Calculated properties

amorphous In-Ga-Zn oxide (In:Ga:Zn = 1:3:2), O atom (bonded to 2 Ga and 1 Zn; 3.70 Å from the defect) at interstitial H (charge -1; as a hydroxyl; nearest metals Zn at 2.5 Å, In at 2.7 Å, Ga at 2.8 Å, In at 2.8 Å and In at 3.0 Å)
functional: LAK on r²SCAN geometries
remark: such values missed their lab check; a learned potential made the glass; metals trap two of the electrons, and in HSE06 such forms are almost never as stable as charge +1; includes a lasting rearrangement of the glass
quadrupole coupling C_Q of ¹⁷O: 4.96 MHz

α-cristobalite SiO$_{2}$(101) slab with a single-silanol surface coverage of 4.9 per nm², ordered monolayer of the silanetriol C11H24O3Si (O-H* + R-Si(OH)3 → O-Si(OH)2R* + H2O, R = undec-10-enyl), packing density 4.9 molecules/nm², 2 per supercell
functional: rev-vdW-DF2
remark: this kind of calculation missed its lab check; the silanes aren't cross-linked
monolayer thickness (from the uncoated surface's top atom to the molecules', not counting H): 14.4 Å

W [Im$\bar{3}$m], Ga on W's site at the 1/2⟨111⟩ edge dislocation, b = 1/2⟨111⟩, line direction ⟨112⟩, slip plane (110), defect spacing of 7.7 Å along the line
functional: GGA-PBEsol
distance from Ga to its nearest atom (at the core): 2.49 Å
Löwdin charge of Ga (at the core): -0.81 e
distance of its best site from the core's centre: 0.9 Å
excess Voronoi volume of its best site in the clean core: -2.8 %

bare copper(111), reaction C4H4N* + H2 → pyrrole + H* at a full inhibitor layer of pyrrole (bound by pyrrole → C4H4N* + ½ H2; 4.0 per nm²), 1.48 nm² of surface per supercell
functional: r²SCAN+rVV10
Bader charge of the reacting N atom at the transition state: -1.23 e

single gas-phase pair of neutral Rb and Hf atoms, lowest-lying state found, measured from the free-atom dissociation limit
functional: scalar-relativistic PBE0
remark: not checked against measurements; lacks spin-orbit coupling, which matters here
interaction energy (1.8 Å apart): 10.30 eV
interaction energy (2 Å apart): 5.018 eV
interaction energy (2.2 Å apart): 2.500 eV
interaction energy (2.4 Å apart): 1.240 eV
interaction energy (2.6 Å apart): 0.551 eV
interaction energy (2.8 Å apart): 0.157 eV

Al(Me-amd)(C$_{2}$H$_{5}$)$_{2}$* → Al(Me-amd)(C$_{2}$H$_{5}$)* + C$_{2}$H$_{5}$* on the Al/Rh-terminated RhAl(110) surface, Me-amd: N,N'-dimethylacetamidinate
functional: rev-vdW-DF2
remark: this method puts whole depositions too far uphill
reaction energy (each species adsorbed separately): -0.31 eV

c-Si, As$_\text{Si}$-C$_\text{Si}$ complex, N↑ − N↓ equivalent to 1 μB at q = 0 and 0 μB at q = -1
functional: HSE06
remark: the pair isn't bound at some charges; such barriers missed their lab check, and real ones can be far lower
classical capture barrier from the configuration-coordinate curves (electron capture at charge 0): 0.01 eV
Marcus capture barrier (electron capture at charge 0): 0.01 eV
Marcus capture barrier (hole capture at charge -1): 1.00 eV

GaSb [F$\bar{4}$3m], slip by 1/6[11-2] on (111), slip between the narrowly spaced planes (glide set), 3% out-of-plane compression, p–V-type work against that constant normal stress counted
functional: LDA on r²SCAN geometries
remark: not checked against measurements
unstable stacking fault energy (relaxed only along the normal): 1238 mJ/m²
fault energy after the whole slip (relaxed only along the normal): 61.0 mJ/m²

EuGe2-type CaSi2 [P-3m1], r2SCAN structure
functional: LAK + Boltzmann transport with a constant mean free path
remark: the same calculation in r2SCAN missed its lab check; the mean Hall coefficient's sign depends on the scattering that is assumed
ordinary weak-field Hall coefficient at 295 K (negative if electron-like) (field along a): -6.94 ×10⁻¹⁰ m³/C
ordinary weak-field Hall coefficient at 295 K (negative if electron-like) (field along c): -17.5 ×10⁻¹⁰ m³/C
ordinary weak-field Hall coefficient at 295 K (negative if electron-like) (averaged over directions): -10.5 ×10⁻¹⁰ m³/C

Au [Fm$\bar{3}$m], tensile loading in the [100] direction, uniaxial stress state
functional: r²SCAN
true tensile stress (at 1% tensile strain): 0.30 GPa
true tensile stress (at 2.5% tensile strain): 0.85 GPa
true tensile stress (at 5% tensile strain): 2.09 GPa
true tensile stress (at 7.5% tensile strain): 3.53 GPa

loss of one Br atom from adsorbed SiBr$_{2}$CH$_{3}$ to the surface, forming SiBrCH$_{3}$* and Br*, on Si-terminated TaSi$_{2}$(10$\bar{1}$2)
functional: RPBE//rev-vdW-DF2
remark: the top lies below the separated reactants or products
activation barrier from the adsorbed reactant: -0.10 eV

gas-phase dissociative electron attachment e⁻ + InMe(NH2)2 → In(NH2)2⁻ + CH3
functional: CCSD(T)//ωB97X-D3(BJ)
remark: not checked against measurements
thermochemical threshold energy at 0 K: 0.88 eV

Mo(110) with 3.6 Cl per nm² on its terrace, etch step *MoOCl3 + *Cl → MoOCl4(g) (the Mo is an adatom, and takes Cl from the terrace), 1.12 nm² cell
functional: r²SCAN+rVV10
zero-point correction to the reaction energy (to the separated products): 0.00 eV

Ruddlesden-Popper Sr$_{3}$Ti$_{2}$O$_{7}$ supercell (2 f.u.) containing 1 Al and 1 Nb on the Ti sublattice, lowest arrangement found, stress-free, space group Amm2
functional: GGA-PBEsol
remark: not checked against measurements
lowest zone-center optical phonon (24-atom cell, no LO-TO splitting): 61 cm-1
highest zone-center optical phonon (24-atom cell, no LO-TO splitting): 824 cm-1

gas-phase reaction SiH2Me2 → SiHMe + CH4
functional: PBE0-D3(BJ)
reaction enthalpy at 298 K: 232.1 kJ/mol
reaction entropy at 298 K and 1 bar: 150 J/(mol K)

adsorbed SiH$_{2}$Cl$_{2}$ on Si-terminated CoSi$_{2}$(111)
functional: detailed balance with unit sticking on r²SCAN+rVV10//rev-vdW-DF2
remark: the same calculation in rev-vdW-DF2 missed its lab check on binding energies
log10 of the desorption rate constant in s⁻¹ (200 °C): 12.4
log10 of the desorption rate constant in s⁻¹ (300 °C): 12.9
log10 of the desorption rate constant in s⁻¹ (400 °C): 13.2